Computed values

- tetragonal B2AsP (P-4m2): optB88-vdW energy of mixing from BP and BAs in the F-43m structure 18.17 meV/atom